Relaxed structures from a DFT study of Li on Ga's site at the perfect basal screw dislocation in GaN (P63mc)

They can include metastable forms and reference structures, such as a clean host or a free molecule. Learned potentials proposed many of the starting structures, and made any amorphous part.

The defect in the perfect supercell (Ga287LiN288, net moment 2 μB), relaxed in r2SCAN:
576
Lattice="16.5425 -15.5511 0 16.5425 15.5511 0 0 0 12.7345" pbc="T T T"
N 18.387 -13.55 0
Ga 14.709 -12.962 0
N 14.704 -11.009 0
N 20.232 -10.998 0
Ga 12.868 -10.372 0
Ga 18.382 -10.389 0
N 12.865 -8.418 0
N 18.381 -8.423 0
N 23.896 -8.417 0
Ga 9.19 -7.782 0
Ga 14.704 -7.781 0
Ga 20.217 -7.784 0
N 9.188 -5.828 0
N 14.703 -5.827 0
N 20.219 -5.828 0
N 25.734 -5.827 0
Ga 7.35 -5.191 0
Ga 12.866 -5.19 0
Ga 18.38 -5.191 0
Ga 23.896 -5.189 0
N 7.348 -3.236 0
N 12.864 -3.236 0
N 18.38 -3.237 0
N 23.896 -3.235 0
N 29.407 -3.238 0
Ga 3.67 -2.611 0
Ga 9.186 -2.598 0
Ga 14.704 -2.599 0
Ga 20.218 -2.599 0
Ga 25.733 -2.597 0
N 3.81 -0.698 -0.001
N 9.186 -0.644 0
N 14.703 -0.645 0
N 20.219 -0.645 0
N 25.733 -0.644 0
N 31.242 -0.647 0
Ga 7.348 -0.003 0
Ga 12.865 -0.007 0
Ga 18.38 -0.008 0
Ga 23.895 -0.006 0
Ga 29.408 -0.003 0
Li 1.807 0.059 0.005
N 7.351 1.949 0
N 12.865 1.946 0
N 18.381 1.945 0
N 23.895 1.947 0
N 29.409 1.949 0
Ga 3.647 2.583 0
Ga 9.189 2.587 0
Ga 14.704 2.584 0
Ga 20.219 2.583 0
Ga 25.734 2.586 0
N 9.191 4.54 0
N 14.704 4.537 0
N 20.219 4.536 0
N 25.733 4.539 0
Ga 7.352 5.18 0
Ga 12.866 5.176 0
Ga 18.38 5.173 0
Ga 23.895 5.176 0
N 12.865 7.128 0
N 18.38 7.126 0
N 23.895 7.13 0
Ga 9.191 7.771 0
Ga 14.703 7.763 0
Ga 20.218 7.763 0
N 14.702 9.714 0
N 20.218 9.717 0
Ga 12.867 10.36 0
Ga 18.378 10.351 0
N 18.377 12.305 0
Ga 14.704 12.95 0
N 15.623 -13.601 1.592
Ga 17.478 -12.974 1.565
N 11.947 -11.01 1.592
N 17.458 -11.002 1.6
Ga 15.626 -10.372 1.593
Ga 21.139 -10.369 1.59
N 10.108 -8.419 1.592
N 15.621 -8.416 1.592
N 21.14 -8.414 1.594
Ga 11.947 -7.781 1.592
Ga 17.463 -7.785 1.59
Ga 22.976 -7.779 1.592
N 6.433 -5.831 1.592
N 11.946 -5.827 1.592
N 17.461 -5.829 1.592
N 22.977 -5.826 1.592
Ga 10.108 -5.19 1.592
Ga 15.624 -5.191 1.592
Ga 21.138 -5.19 1.591
Ga 26.653 -5.189 1.592
N 4.593 -3.248 1.596
N 10.107 -3.236 1.591
N 15.623 -3.237 1.592
N 21.138 -3.236 1.592
N 26.652 -3.236 1.592
Ga 6.427 -2.598 1.591
Ga 11.945 -2.598 1.591
Ga 17.461 -2.599 1.591
Ga 22.976 -2.598 1.592
Ga 28.49 -2.598 1.592
N 6.436 -0.644 1.595
N 11.945 -0.645 1.591
N 17.461 -0.646 1.592
N 22.976 -0.644 1.592
N 28.488 -0.644 1.591
Ga 4.588 0.012 1.604
Ga 10.107 -0.005 1.591
Ga 15.623 -0.008 1.592
Ga 21.138 -0.007 1.592
Ga 26.651 -0.005 1.591
Ga 32.171 0.002 1.583
N 10.108 1.948 1.592
N 15.623 1.946 1.592
N 21.138 1.946 1.592
N 26.652 1.948 1.592
N 4.598 1.955 1.595
Ga 6.431 2.591 1.591
Ga 11.947 2.585 1.592
Ga 17.461 2.583 1.592
Ga 22.976 2.585 1.592
Ga 28.491 2.588 1.591
N 6.437 4.543 1.593
N 11.947 4.538 1.592
N 17.461 4.536 1.592
N 22.976 4.538 1.592
Ga 10.109 5.178 1.592
Ga 15.623 5.174 1.592
Ga 21.138 5.174 1.592
Ga 26.652 5.178 1.592
N 10.11 7.131 1.592
N 15.623 7.126 1.592
N 21.138 7.127 1.592
Ga 11.947 7.769 1.592
Ga 17.461 7.763 1.592
Ga 22.976 7.766 1.592
N 11.948 9.722 1.592
N 17.461 9.715 1.592
Ga 15.621 10.353 1.591
Ga 21.136 10.352 1.594
N 15.618 12.301 1.589
Ga 17.458 12.953 1.594
N 0.865 -0.695 1.687
N 18.383 -13.599 3.187
Ga 14.709 -12.963 3.18
N 14.703 -11.01 3.185
N 20.22 -11.006 3.184
Ga 12.867 -10.373 3.184
Ga 18.379 -10.37 3.182
N 12.865 -8.419 3.184
N 18.382 -8.415 3.185
N 23.896 -8.417 3.184
Ga 9.19 -7.782 3.184
Ga 14.704 -7.781 3.183
Ga 20.219 -7.779 3.184
N 9.189 -5.828 3.184
N 14.703 -5.827 3.184
N 20.219 -5.825 3.184
N 25.734 -5.827 3.184
Ga 7.351 -5.19 3.183
Ga 12.866 -5.19 3.183
Ga 18.38 -5.19 3.183
Ga 23.896 -5.189 3.184
N 7.349 -3.236 3.183
N 12.864 -3.236 3.183
N 18.38 -3.236 3.184
N 23.896 -3.235 3.184
N 29.41 -3.237 3.183
Ga 3.674 -2.599 3.184
Ga 9.188 -2.598 3.183
Ga 14.704 -2.599 3.183
Ga 20.219 -2.599 3.183
Ga 25.734 -2.597 3.184
N 3.679 -0.646 3.189
N 9.189 -0.645 3.183
N 14.703 -0.645 3.183
N 20.219 -0.645 3.184
N 25.734 -0.644 3.184
N 31.24 -0.645 3.186
Ga 1.845 0.005 3.172
Ga 7.353 -0.001 3.189
Ga 12.865 -0.007 3.183
Ga 18.38 -0.008 3.184
Ga 23.895 -0.006 3.184
Ga 29.405 -0.002 3.181
N 7.353 1.95 3.184
N 12.865 1.946 3.184
N 18.38 1.945 3.184
N 23.896 1.947 3.184
N 29.409 1.949 3.184
Ga 3.674 2.593 3.182
Ga 9.19 2.588 3.183
Ga 14.704 2.584 3.184
Ga 20.219 2.583 3.184
Ga 25.734 2.586 3.183
N 9.192 4.54 3.184
N 14.704 4.537 3.184
N 20.219 4.537 3.184
N 25.733 4.539 3.184
Ga 7.353 5.18 3.184
Ga 12.866 5.176 3.184
Ga 18.38 5.174 3.184
Ga 23.895 5.176 3.184
N 12.866 7.13 3.184
N 18.38 7.127 3.184
N 23.894 7.13 3.184
Ga 9.191 7.771 3.184
Ga 14.704 7.766 3.184
Ga 20.219 7.763 3.184
N 14.704 9.719 3.185
N 20.219 9.715 3.185
Ga 12.867 10.361 3.183
Ga 18.381 10.353 3.184
N 18.384 12.302 3.187
Ga 14.707 12.953 3.18
N 15.624 -13.603 4.775
Ga 17.462 -12.961 4.772
N 11.947 -11.011 4.776
N 17.462 -11.009 4.777
Ga 15.624 -10.372 4.775
Ga 21.138 -10.369 4.775
N 10.109 -8.419 4.775
N 15.623 -8.418 4.775
N 21.139 -8.416 4.776
Ga 11.947 -7.781 4.775
Ga 17.462 -7.78 4.775
Ga 22.976 -7.779 4.775
N 6.433 -5.829 4.775
N 11.946 -5.827 4.775
N 17.461 -5.826 4.776
N 22.977 -5.826 4.776
Ga 10.108 -5.19 4.775
Ga 15.623 -5.19 4.775
Ga 21.138 -5.189 4.775
Ga 26.653 -5.189 4.775
N 4.595 -3.238 4.776
N 10.107 -3.236 4.775
N 15.622 -3.236 4.775
N 21.138 -3.235 4.776
N 26.654 -3.235 4.775
Ga 6.432 -2.598 4.775
Ga 11.946 -2.598 4.775
Ga 17.461 -2.599 4.775
Ga 22.976 -2.598 4.775
Ga 28.492 -2.598 4.775
N 0.922 -0.645 4.782
N 6.434 -0.644 4.777
N 11.946 -0.645 4.775
N 17.461 -0.645 4.775
N 22.977 -0.644 4.776
N 28.491 -0.644 4.776
Ga 4.597 -0.001 4.777
Ga 10.109 -0.005 4.776
Ga 15.623 -0.007 4.775
Ga 21.138 -0.007 4.775
Ga 26.652 -0.005 4.775
Ga 32.169 -0.004 4.772
N 10.109 1.948 4.775
N 15.623 1.946 4.775
N 21.138 1.946 4.775
N 26.653 1.948 4.775
N 4.596 1.951 4.776
Ga 6.432 2.59 4.775
Ga 11.947 2.586 4.775
Ga 17.461 2.583 4.775
Ga 22.976 2.585 4.775
Ga 28.491 2.588 4.775
N 6.434 4.542 4.776
N 11.948 4.539 4.776
N 17.461 4.536 4.776
N 22.976 4.538 4.775
Ga 10.11 5.179 4.776
Ga 15.623 5.175 4.776
Ga 21.138 5.175 4.776
Ga 26.652 5.178 4.775
N 10.11 7.132 4.776
N 15.623 7.128 4.776
N 21.138 7.128 4.776
Ga 11.948 7.77 4.775
Ga 17.461 7.766 4.776
Ga 22.976 7.768 4.775
N 11.948 9.723 4.776
N 17.461 9.719 4.776
Ga 15.624 10.36 4.775
Ga 21.137 10.359 4.775
N 15.625 12.314 4.774
Ga 17.463 12.953 4.772
N 18.382 -13.6 6.367
Ga 14.707 -12.964 6.367
N 14.704 -11.011 6.367
N 20.22 -11.008 6.367
Ga 12.867 -10.373 6.367
Ga 18.38 -10.371 6.367
N 12.866 -8.419 6.367
N 18.381 -8.417 6.367
N 23.896 -8.418 6.367
Ga 9.19 -7.782 6.367
Ga 14.705 -7.781 6.367
Ga 20.219 -7.779 6.367
N 9.189 -5.828 6.367
N 14.703 -5.827 6.367
N 20.219 -5.826 6.367
N 25.734 -5.827 6.367
Ga 7.351 -5.19 6.367
Ga 12.866 -5.19 6.367
Ga 18.38 -5.189 6.367
Ga 23.896 -5.189 6.367
N 7.351 -3.237 6.367
N 12.864 -3.236 6.367
N 18.38 -3.235 6.367
N 23.896 -3.235 6.367
N 29.411 -3.236 6.367
Ga 3.676 -2.598 6.367
Ga 9.189 -2.598 6.367
Ga 14.703 -2.599 6.367
Ga 20.219 -2.598 6.367
Ga 25.734 -2.598 6.367
N 3.679 -0.644 6.367
N 9.19 -0.644 6.367
N 14.703 -0.645 6.367
N 20.218 -0.645 6.367
N 25.734 -0.644 6.367
N 31.25 -0.644 6.367
Ga 1.847 0.003 6.367
Ga 7.353 -0.003 6.367
Ga 12.865 -0.006 6.367
Ga 18.38 -0.008 6.367
Ga 23.895 -0.006 6.367
Ga 29.411 -0.004 6.367
N 7.353 1.949 6.367
N 12.866 1.946 6.367
N 18.381 1.946 6.367
N 23.896 1.947 6.367
N 29.41 1.948 6.367
Ga 3.677 2.592 6.367
Ga 9.19 2.588 6.367
Ga 14.704 2.584 6.367
Ga 20.219 2.583 6.367
Ga 25.734 2.586 6.367
N 9.191 4.54 6.367
N 14.704 4.537 6.367
N 20.218 4.536 6.367
N 25.733 4.539 6.367
Ga 7.353 5.181 6.367
Ga 12.867 5.177 6.367
Ga 18.381 5.175 6.367
Ga 23.895 5.177 6.367
N 12.867 7.131 6.367
N 18.381 7.128 6.367
N 23.895 7.13 6.367
Ga 9.191 7.771 6.367
Ga 14.705 7.769 6.367
Ga 20.218 7.767 6.367
N 14.706 9.722 6.367
N 20.218 9.721 6.367
Ga 12.868 10.362 6.367
Ga 18.38 10.36 6.367
N 18.381 12.314 6.367
Ga 14.707 12.953 6.367
N 15.624 -13.603 7.959
Ga 17.462 -12.961 7.963
N 11.947 -11.011 7.958
N 17.462 -11.009 7.957
Ga 15.624 -10.372 7.959
Ga 21.138 -10.369 7.96
N 10.109 -8.419 7.959
N 15.623 -8.418 7.959
N 21.139 -8.416 7.958
Ga 11.947 -7.781 7.959
Ga 17.462 -7.78 7.959
Ga 22.976 -7.779 7.959
N 6.433 -5.829 7.959
N 11.946 -5.827 7.959
N 17.461 -5.826 7.959
N 22.977 -5.826 7.959
Ga 10.108 -5.19 7.959
Ga 15.623 -5.189 7.959
Ga 21.138 -5.189 7.959
Ga 26.653 -5.189 7.959
N 4.595 -3.238 7.958
N 10.107 -3.236 7.959
N 15.622 -3.236 7.959
N 21.138 -3.235 7.959
N 26.654 -3.235 7.959
Ga 6.432 -2.597 7.959
Ga 11.946 -2.598 7.959
Ga 17.461 -2.599 7.959
Ga 22.976 -2.598 7.959
Ga 28.492 -2.598 7.959
N 0.922 -0.645 7.953
N 6.434 -0.644 7.957
N 11.946 -0.645 7.959
N 17.461 -0.645 7.959
N 22.977 -0.644 7.959
N 28.491 -0.644 7.958
Ga 4.597 -0.001 7.956
Ga 10.109 -0.005 7.958
Ga 15.623 -0.007 7.959
Ga 21.138 -0.007 7.959
Ga 26.652 -0.005 7.959
Ga 32.169 -0.004 7.962
N 10.109 1.948 7.959
N 15.623 1.946 7.959
N 21.138 1.946 7.959
N 26.653 1.948 7.959
N 4.596 1.951 7.958
Ga 6.433 2.59 7.959
Ga 11.947 2.586 7.959
Ga 17.461 2.583 7.959
Ga 22.976 2.585 7.959
Ga 28.492 2.588 7.959
N 6.434 4.542 7.959
N 11.948 4.539 7.959
N 17.461 4.536 7.959
N 22.976 4.538 7.959
Ga 10.11 5.179 7.959
Ga 15.623 5.175 7.959
Ga 21.138 5.175 7.958
Ga 26.652 5.178 7.959
N 10.11 7.132 7.959
N 15.623 7.128 7.958
N 21.138 7.128 7.958
Ga 11.948 7.77 7.959
Ga 17.461 7.766 7.958
Ga 22.976 7.768 7.959
N 11.948 9.723 7.959
N 17.461 9.719 7.958
Ga 15.624 10.36 7.96
Ga 21.137 10.359 7.959
N 15.625 12.314 7.96
Ga 17.464 12.953 7.962
N 18.383 -13.599 9.548
N 14.703 -11.01 9.55
N 18.382 -8.415 9.549
N 3.68 -0.646 9.544
N 31.241 -0.645 9.548
Ga 7.353 0 9.545
Ga 20.219 7.763 9.55
N 14.704 9.719 9.549
N 20.219 9.715 9.549
Ga 18.382 10.352 9.55
N 18.385 12.301 9.547
Ga 14.709 -12.963 9.554
N 20.22 -11.006 9.55
Ga 12.867 -10.373 9.551
Ga 18.379 -10.37 9.552
N 12.865 -8.419 9.55
N 23.896 -8.417 9.55
Ga 9.19 -7.782 9.551
Ga 14.704 -7.781 9.551
Ga 20.219 -7.779 9.55
N 9.189 -5.828 9.551
N 14.703 -5.827 9.55
N 20.219 -5.825 9.55
N 25.734 -5.827 9.55
Ga 7.351 -5.19 9.551
Ga 12.866 -5.19 9.551
Ga 18.38 -5.19 9.551
Ga 23.896 -5.189 9.551
N 7.349 -3.236 9.551
N 12.864 -3.236 9.551
N 18.38 -3.236 9.551
N 23.896 -3.235 9.55
N 29.41 -3.237 9.551
Ga 3.675 -2.6 9.55
Ga 9.188 -2.598 9.551
Ga 14.704 -2.599 9.551
Ga 20.219 -2.599 9.551
Ga 25.734 -2.597 9.551
N 9.189 -0.645 9.551
N 14.703 -0.645 9.551
N 20.219 -0.645 9.551
N 25.734 -0.644 9.55
Ga 1.847 0.006 9.561
Ga 12.865 -0.007 9.551
Ga 18.38 -0.008 9.551
Ga 23.895 -0.006 9.551
Ga 29.405 -0.002 9.553
N 7.353 1.95 9.55
N 12.865 1.946 9.551
N 18.38 1.945 9.551
N 23.896 1.947 9.551
N 29.409 1.949 9.551
Ga 3.674 2.594 9.552
Ga 9.19 2.588 9.551
Ga 14.704 2.584 9.551
Ga 20.219 2.583 9.551
Ga 25.734 2.586 9.551
N 9.192 4.54 9.55
N 14.704 4.537 9.55
N 20.219 4.537 9.55
N 25.733 4.539 9.551
Ga 7.353 5.181 9.55
Ga 12.866 5.176 9.551
Ga 18.38 5.174 9.55
Ga 23.895 5.176 9.55
N 12.866 7.13 9.551
N 18.38 7.127 9.55
N 23.894 7.13 9.55
Ga 9.191 7.771 9.551
Ga 14.704 7.766 9.55
Ga 12.867 10.361 9.551
Ga 14.707 12.953 9.555
N 0.864 -0.697 11.044
N 15.623 -13.601 11.143
N 11.947 -11.01 11.143
N 17.458 -11.003 11.134
Ga 15.626 -10.372 11.142
Ga 21.139 -10.369 11.145
N 10.108 -8.419 11.143
N 15.621 -8.416 11.142
N 21.14 -8.414 11.141
Ga 11.947 -7.781 11.143
Ga 17.463 -7.785 11.144
Ga 22.976 -7.779 11.142
N 6.433 -5.831 11.142
N 11.946 -5.827 11.143
N 17.461 -5.829 11.143
N 22.977 -5.826 11.143
Ga 10.108 -5.19 11.143
Ga 15.624 -5.191 11.143
Ga 21.138 -5.19 11.143
Ga 26.653 -5.189 11.143
N 4.593 -3.248 11.138
N 10.107 -3.236 11.143
N 15.623 -3.237 11.143
N 21.138 -3.236 11.143
N 26.652 -3.236 11.142
Ga 6.427 -2.599 11.143
Ga 11.945 -2.598 11.143
Ga 17.461 -2.599 11.143
Ga 22.976 -2.598 11.143
Ga 28.491 -2.598 11.143
N 6.436 -0.644 11.139
N 11.945 -0.645 11.143
N 17.461 -0.646 11.143
N 22.976 -0.644 11.142
N 28.488 -0.644 11.143
Ga 4.588 0.012 11.129
Ga 10.107 -0.005 11.143
Ga 15.623 -0.008 11.143
Ga 21.138 -0.007 11.143
Ga 26.651 -0.005 11.143
N 10.108 1.948 11.143
N 15.623 1.946 11.143
N 21.138 1.946 11.142
N 26.652 1.948 11.143
N 4.598 1.955 11.139
Ga 6.431 2.591 11.144
Ga 11.947 2.585 11.143
Ga 17.461 2.583 11.142
Ga 22.976 2.585 11.143
Ga 28.491 2.588 11.143
N 6.437 4.543 11.141
N 11.947 4.538 11.142
N 17.461 4.536 11.142
N 22.976 4.538 11.142
Ga 10.109 5.178 11.143
Ga 15.623 5.174 11.142
Ga 21.138 5.174 11.143
Ga 26.652 5.178 11.143
N 10.11 7.131 11.142
N 15.623 7.126 11.142
N 21.138 7.127 11.142
Ga 11.947 7.769 11.143
Ga 17.461 7.763 11.142
Ga 22.976 7.766 11.143
N 11.948 9.722 11.142
N 17.461 9.716 11.142
Ga 15.621 10.352 11.144
Ga 21.136 10.352 11.14
N 15.618 12.3 11.145
Ga 17.458 12.949 11.14
Ga 17.479 -12.975 11.169
Ga 32.169 0.002 11.152
